Calculated properties

O vacancy with added H near the interface of amorphous Al2O3 on β-Ga2O3(-201), 1.4 Å into the amorphous Al2O3 from interface 1 / DFT-HSE06 (remark: one site in one model; not checked against measurements) / binding energy (positive if bound) relative to interstitial H 5.3 Å into the amorphous Al2O3 (Fermi level at the CBM of β-Ga2O3) 1.09 eV